crystal & space group & case & method & calculated lowest direct band-gap energy E$_{dir}$ [eV] \\
\hline
TiGeSi$_2$O$_8$ & Pm, no. 6 & - & GW (G0W0@r²SCAN) & 3.560 \\
C26H26S2 & P-1 & at 4 GPa & r²SCAN+rVV10 & 2.253 \\
SrMgO4 & C2 & +1.5% biaxial strain in the (100) plane & DFT-r2SCAN & 3.769 \\
β-KrF2 & P42/mnm & at 2 GPa & B1WC & 4.982 \\
barium aluminum titanium oxide (BaAl$_2$TiO$_6$) & R32, no. 155 & - & B3PW91 & 3.384 \\
In$_2$BP$_2$As & I$\bar{4}$m2, no. 119 & - & DFT-HSE06 & 0.708 \\
Cl & Cmce & - & GW (G0W0@HSE06) & 7.062 \\
C$_2$H$_2$N$_2$O & Pnma, no. 62 & at 4 GPa & HSE06+D3 & 5.229 \\